Computed values

With DFT-LDA, we obtain for K2NiF4-type Ca2SiO4 [I4/mmm] a computed widest gap near the Fermi level of 4.200 eV and a computed gap between filled and empty levels of 4.200 eV.
With TM, we obtain for Sb<sub>Pb</sub> in tetragonal perovskite lead titanium oxide (1 in 8) (remark: doubtful) a computed widest gap near the Fermi level of 2.083 eV.